{"formula": "amorphous In-Ga-Zn oxide (In:Ga:Zn = 2:1:3)", "case": "O atom (bonded to 3 In and 1 Ga; 2.75 Å from the defect) at an O vacancy holding two H (charge 0; as two H on metals; the missing O was bonded to 1 In and 2 Zn; nearest metals Zn at 2.2 Å, In at 2.2 Å, Zn at 2.4 Å, In at 2.9 Å and Zn at 3.2 Å)", "xc": "LAK on r2SCAN geometries", "remark": "such values missed their lab check; a learned potential made the glass; the sign means little, as η is near 1", "¹⁷O NMR quadrupolar coupling parameter C_Q [MHz]": -2.83}
{"formula": "gas-phase dissociative ionization e⁻ + Htfac → CH3C(O)CHC(CF2)OH + F⁺ + 2 e⁻", "case": "parent molecule: trifluoroacetylacetone (enol)", "xc": "B2GP-PLYP-D3(BJ)//ωB97X-D3(BJ)", "remark": "this method's mean absolute error is over its lab check's limit", "thermochemical onset at 0 K [eV]": 22.26}
{"formula": "(2×1)-reconstructed Si(100) surface with each dimer capped by one NH2 and one H and all NH2 on the same side of the row", "case": "band of the scissor of NH2 bonded to Si (4 modes per cell), 1.2 nm² surface cell", "xc": "rev-vdW-DF2", "ω_harm (intensity-weighted mean) [cm^-1]": 1525}
{"formula": "Ni adatom on a free-standing 1H-MoSe2 monolayer with two neighbouring V_Se2 column vacancies, top and bottom Se missing in each", "xc": "HSE06+rVV10 on r2SCAN+rVV10 geometries", "remark": "the same calculation in r2SCAN+rVV10 missed its lab check", "maximum binding energy over all sites, relative to the free atom (positive = bound) [eV]": 3.54, "saddle-point energy for passing through, measured from the free-atom limit [eV]": -3.06, "ΔE_min (ref. adatom on pristine sheet) [eV]": -1.56, "energy relative to an adatom on the pristine sheet at the transition state for passing through [eV]": -1.08}
{"formula": "Al(C2H5)3F* → Al(C2H5)3* + F* on the Al-terminated Al3Ta(110) surface", "xc": "harmonic transition-state theory on RPBE//rev-vdW-DF2", "remark": "only an estimate, as no saddle converged", "log10 of the forward rate coefficient in s⁻¹ at 200 °C": 4.1, "log10 of the forward rate coefficient in s⁻¹ at 300 °C": 5.7, "log10 of the forward rate coefficient in s⁻¹ at 400 °C": 6.8, "log₁₀(k_−1/s⁻¹), reverse step, per site with θ = 1 for each reacting adsorbate, T = 300 °C": 10.8}
{"formula": "the gas-phase ligand exchange PtCl2(CO)2 + SiH2Cl2 → PtHCl(CO)2 + SiHCl3", "xc": "CCSD(T)//ωB97X-D3(BJ)", "remark": "not checked against measurements", "ΔH_rxn at 298 K [kJ mol⁻¹]": -70.9}
{"formula": "fluorinated wurtzite ZnO(10-10), with 11.9 F per nm²", "case": "band of the antisymmetric Zn-O stretch of O bonded to four Zn (mixed with the skeletal bend at Zn bonded to two F and two O; skeletal bend at Zn bonded to F and three O; 8 modes per cell), 1.3 nm² surface cell", "xc": "rev-vdW-DF2", "remark": "not checked against measurements", "infrared band strength per cell for out-of-plane polarisation [km/mol]": 81}
{"formula": "amorphous In-Zn-O with In:Zn = 1:3", "case": "O atom (bonded to 1 In and 3 Zn; 2.91 Å from the defect) at an O vacancy holding two H (charge +2; as one H on metal and a hydroxyl; the missing O was bonded to 1 In and 3 Zn; nearest metals Zn at 1.9 Å, Zn at 1.9 Å, In at 2.4 Å, Zn at 2.5 Å and Zn at 3.0 Å)", "xc": "HSE06 on r2SCAN geometries", "remark": "such values missed their lab check; a learned potential made the glass", "¹⁷O NMR quadrupolar coupling parameter C_Q [MHz]": -1.33}
{"formula": "gas-phase ion-pair formation e⁻ + BMeI2 → BI2⁺ + CH3⁻ + e⁻", "xc": "ωB97M-V//ωB97X-D3(BJ)", "remark": "not checked against measurements", "thermochemical onset at 0 K [eV]": 11.17}
{"formula": "reaction AlH2(Cp)* → AlH(Cp)* + H* on Al/Ni-terminated NiAl(110)", "xc": "optB88-vdW//rev-vdW-DF2", "remark": "the same calculation in rev-vdW-DF2 missed its lab check; no saddle, as the path falls straight to the products", "E_a along the proposed path (from the adsorbed reactant) [eV]": 0.02, "E_max of the proposed path vs. gas-phase reactant [eV]": -1.92}
{"formula": "fluorinated α-Al2O3 (0001) surface with an F coverage of 10.2 nm⁻²", "case": "reaction AlCl2* + F* → Al vacancy + AlFCl2(g) at a top Al atom (originally bonded to 3 F and 3 O), for a reconstructed variant of the surface, lateral cell area 1.37 nm²", "xc": "ωB97M-V//r2SCAN+rVV10", "remark": "not checked against measurements; a state may be metastable; the starting site has a lower form; the surface has many rebuilt forms, and lower ones may exist", "desorption energy (E_des) of the etch product [eV]": 4.67}
{"formula": "clean ruthenium (0001) surface", "case": "reaction RuO4 → RuO3* + O* at a full inhibitor layer of trichloro(propyl)silane (bound by Si(nPr)Cl3 → SiC3H7Cl* + 2 Cl*; 1.3 per nm²), lateral cell area 1.57 nm², under 10 Pa of gas", "xc": "transition-state theory on rev-vdW-DF2//r2SCAN+rVV10", "remark": "not checked against measurements; from a constrained structure, not a true saddle; its electronic state is in doubt; other bonds change too; with estimated vibrations", "log10 of the net rate per site in s⁻¹ at 150 °C, ignoring competing reactions": 4.3, "log10 of the net rate per site in s⁻¹ at 250 °C, ignoring competing reactions": 4.3, "log10 of the net rate per site in s⁻¹ at 350 °C, ignoring competing reactions": 4.2}
{"formula": "gaseous SiCl2I", "case": "name: dichloroiodosilyl radical", "xc": "ωB97X-D3(BJ)", "distance from central Si to ligand Cl [Å]": 2.043, "distance between Si and I [Å]": 2.412, "∠Cl–Si–Cl [°]": 108, "angle Cl-Si-I [°]": 110}
{"formula": "complex formation equilibrium NH2OH + [Cu(NH2OH)(H2O)5]²⁺ ⇌ [Cu(NH2OH)2(H2O)4]²⁺ + H2O in aqueous medium", "case": "ligand, in any protonation state: hydroxylamine", "xc": "LC-ωPBE-D3(BJ)/SMD//B3LYP-D4 with no outer waters", "remark": "the same calculation in ωB97M-V/SMD missed its lab check; the method's mean absolute error on like measurements is 8.8 log units", "decadic logarithm of the complexation constant at 25 °C": 5.0}
{"formula": "unsupported 5-cation-layer Hf0.5Zr0.5O2 (-111) slab cleaved from the monoclinic P21/c phase", "case": "interleaved Hf and Zr planes, both faces modified with 2 NH-for-O replacement(s) each per 44 Å² cell", "xc": "r2SCAN+rVV10", "remark": "not checked against measurements", "mean d(M–O_4c) at the surface [Å]": 2.19, "avg. Bader charge of surface O (CN = 4) [e]": -1.36}
{"formula": "the gas-phase dissociative electron attachment e⁻ + PCl2(SH) → PCl2 + SH⁻", "xc": "CCSD(T)//ωB97X-D3(BJ)", "remark": "not checked against measurements", "thermochemical onset at 0 K [eV]": 0.36}
{"formula": "amorphous phase of In-Ga-Zn-O with 1:3:2 cation stoichiometry", "case": "Zn atom (bonded to 4 O at 1.89 to 2.02 Å), defect-free, melt-quenched sample 4", "xc": "LAK on r2SCAN geometries", "remark": "such values missed their lab check; a learned potential made the glass", "C_Q(⁶⁷Zn) [MHz]": -23.9}
{"formula": "RhSi", "sg": "Pnma", "case": "interstitial Rh, in an open site, not as a dumbbell, lowest such form found", "xc": "DFT (r2SCAN)", "defect relaxation volume (96-site supercell) [Å^3]": 19.5, "net atomic charge of interstitial Rh from Bader analysis [e]": -1.69}
{"formula": "Zn-doped polar orthorhombic Hf0.5Zr0.5O2 (Pca2₁) with Zn on 3.12% of cation sites and charge-compensating vacancies on 1.56% of O sites", "case": "coherently strained (111) film, 0% biaxial, disorder represented by one Zr16Hf15ZnO63 quasirandom cell, single ferroelectric domain, 1-axis long, 3-axis parallel to the fluorite-referenced polarization", "xc": "DFT (r2SCAN)", "remark": "not checked against measurements", "elastic stiffness constant C11 [GPa]": 342, "elastic stiffness constant C22 [GPa]": 383, "elastic stiffness constant C33 [GPa]": 386, "elastic stiffness constant C23 [GPa]": 126, "elastic stiffness constant C13 [GPa]": 102, "elastic stiffness constant C12 [GPa]": 129}
{"formula": "am-In2O3", "case": "O atom (bonded to 4 In at 2.09 to 2.34 Å), defect-free, melt-quenched sample 1", "xc": "DFT (r2SCAN)", "remark": "such values missed their lab check; a learned potential made the glass", "¹⁷O NMR quadrupolar coupling parameter C_Q [MHz]": 1.67, "quadrupole asymmetry parameter η": 0.50}
{"formula": "methylated amorphous SiO2 with 2.8 Si-CH3/nm² and 1.4 OH/nm² (model of SiOCH)", "case": "reaction O-H* + Ru(C6H6)(chd) → O-Ru(C6H6)(chd·H)* (Ru(C6H6)(chd) = (benzene)(1,3-cyclohexadiene)ruthenium), surface cell area 1.45 nm²", "xc": "r2SCAN+rVV10", "remark": "not checked against measurements; one patch of a glass that a learned potential made; the slab may have a lower form", "reaction energy with the products still adsorbed, referenced to the separated reactants [eV]": -0.76}
{"formula": "amorphous In-Ga-Zn oxide (In:Ga:Zn = 1:2:1)", "case": "O atom (bonded to 1 In, 1 Ga and 2 Zn at 1.88 to 2.39 Å), defect-free, quenched sample 2", "xc": "LAK on r2SCAN geometries", "remark": "such values missed their lab check; a learned potential made the glass; the sign means little, as η is near 1", "¹⁷O NMR quadrupolar coupling parameter C_Q [MHz]": -2.00}
{"formula": "the gas-phase dissociation Co(MeCp)(CO) → Co(CO) + MeCp", "xc": "B2GP-PLYP-D3(BJ)//ωB97X-D3(BJ)", "remark": "not checked against measurements; spin-contaminated", "BDE(0 K) [eV]": 3.99}
{"formula": "β-Si3N4(0001) substrate with reactive-site densities of 6.0 NH2/nm² and 6.0 NH/nm²", "case": "reaction N-SiH2I* + NH3 → N-SiH2(NH2)* + HI (co-reactant's ligand exchange; following N-H* + SiH2I2 → N-SiH2I* + HI; the grafted Si is bonded to one NH of the surface), 1.50 nm² supercell", "xc": "transition-state theory on HSE06-D3(BJ)//r2SCAN+rVV10", "remark": "r2SCAN+rVV10 missed its lab check on barriers; the products lie above the transition state", "lg(r/s⁻¹) per free surface site, gas → TS, 1 Torr, 100 °C": -0.2, "lg(r/s⁻¹) per free surface site, gas → TS, 1 Torr, 200 °C": 0.3, "lg(r/s⁻¹) per free surface site, gas → TS, 1 Torr, 300 °C": 0.6, "lg(r/s⁻¹) per free surface site, gas → TS, 1 Torr, 400 °C": 0.8, "log10 of the rate constant in s⁻¹ from the adsorbed state at 100 °C": 5.6, "log10 of the rate constant in s⁻¹ from the adsorbed state at 200 °C": 6.8}
{"formula": "gas-phase reaction [CaBr2]2 → 2 CaBr2", "xc": "ωB97M-V//PBE0-D3(BJ)", "remark": "not checked against measurements", "298 K dissociation enthalpy [kJ mol⁻¹]": 205.5, "ΔG_r at 298 K and 1 bar [kJ mol⁻¹]": 158, "ΔG_r at 500 K and 1 bar [kJ mol⁻¹]": 126, "ΔG_r at 700 K and 1 bar [kJ mol⁻¹]": 94}
{"formula": "rock-salt TiN(001) / bcc W(110) junction", "case": "written bottom/top, 12:15 surface unit cells matched, mismatch strain up to 1.7%, each crystal twisted by 8° from the previous one (close-packed rows)", "xc": "PBEsol + Landauer transport", "remark": "the same calculation in r2SCAN missed its lab check on sharp joins of pure metals; an idealized interface", "specific resistance [fΩ m²]": 1.54, "average reflection probability for electrons incident from the lower TiN [%]": 64.9, "mean reflection coefficient for electrons arriving from the top W layer [%]": 55.8, "areal Landauer conductance [×10¹⁵ S/m²]": 0.3922}
{"formula": "zinc-blende GaAs", "sg": "F-43m", "case": "vacancy of As next to a vacancy of Ga, charge +1, spin 1/2, about Cs symmetry, nucleus: As with 3 Ga at 2.45 Å, with the most spin", "xc": "r2SCAN on HSE06 geometries", "remark": "sensitive to the k-mesh", "∫(ρ↑ − ρ↓) dV over the atom's Voronoi cell [electrons]": 0.400}
{"formula": "gas-phase dissociative ionization e⁻ + NMe2Pr → CH3NCH2CH2CH3⁺ (rearranged) + CH3 + 2 e⁻", "case": "parent molecule: N,N-dimethylpropylamine", "xc": "r2SCAN-D4//ωB97X-D3(BJ)", "thermochemical onset at 0 K [eV]": 8.10}
{"formula": "hydroxylated m-ZrO2(-111) slab carrying 4.5 bridging OH per nm²", "case": "MoCl5 adsorbed on a full inhibitor layer of aniline (bound by aniline + OH* → C6H6N* + H2O; 2.3 per nm²), less one molecule per cell,, lateral cell area 1.33 nm², under 10 Pa of gas", "xc": "transition-state theory on rev-vdW-DF2//r2SCAN+rVV10", "remark": "not checked against measurements; with estimated vibrations", "log10(θ) at adsorption-desorption equilibrium for the intact molecule, 400 °C, reactions ignored": -0.1}
{"formula": "TiO2 in its rutile form", "case": "(110) film strained 50% of the way to the lattice of MoO2, space group Imma, the ideal rutile cell's axes a ≤ b, single domain at 0 K and fixed strain", "xc": "r2SCAN+rVV10 with PBEsol's Born charges and ε∞", "remark": "this method missed its lab check; undoped rutile TiO2 comes out much too soft", "secant permittivity along the film normal between ±1 MV/cm": 97.0, "field-induced polarization perpendicular to the film at 1 MV/cm [μC cm⁻²]": 8.50, "energy-storage density W at 1 MV/cm normal to the film [J/cm³]": 4.12}
{"formula": "gas-phase dissociative electron attachment e⁻ + GaMe3(AsH3) → GaMe2(AsH3)⁻ + CH3", "xc": "B2GP-PLYP-D3(BJ)//ωB97X-D3(BJ)", "remark": "not checked against measurements", "thermochemical onset at 0 K [eV]": 2.34}
{"formula": "amorphous phase of In-Ga-Zn-O with 1:1:2 cation stoichiometry", "case": "Zn atom (bonded to 4 O; 2.90 Å from the defect) at an O vacancy holding one H (charge +1; as H on metal; the missing O was bonded to 1 In and 2 Zn; nearest metals Zn at 1.8 Å, In at 2.0 Å, Zn at 2.8 Å, Zn at 2.9 Å and Zn at 3.0 Å)", "xc": "LAK on r2SCAN geometries", "remark": "such values missed their lab check; a learned potential made the glass", "C_Q(⁶⁷Zn) [MHz]": 28.2}